Calculated properties

Compound & Space group & Theory & Lowest q = 0 optical phonon frequency ν$_{opt}$ (minus sign if imaginary) [cm-1] \\
\hline
Ru2Ni & C2/c & PET-OMat-S (machine-learned potential) & 134.2 \\